First-principles data

[harmonic transition-state theory on optB88-vdW//rev-vdW-DF2] CCHC(C)CHC* → CCHCCHC* + C* on Ru(10-11) (remark: the same calculation in rev-vdW-DF2 missed its lab check on barriers): lg(k_fwd/s⁻¹) at 200 °C = -3.4, lg(k_fwd/s⁻¹) at 300 °C = -0.4, lg(k_fwd/s⁻¹) at 400 °C = 1.7, log10(k_rev/s⁻¹) at 300 °C, per site at unit coverages = -1.8
[harmonic transition-state theory on RPBE//rev-vdW-DF2] CH3C(CH2)OH* dissociation to CH3C(CH)OH* + H* at the (110) surface of molybdenum: lg(k_fwd/s⁻¹) at 200 °C = 9.9, lg(k_fwd/s⁻¹) at 300 °C = 10.6, lg(k_fwd/s⁻¹) at 400 °C = 11.0, log10(k_rev/s⁻¹) at 300 °C, per site at unit coverages = 4.7, log10 of the reaction probability per incident gas molecule at 300 °C = -1.5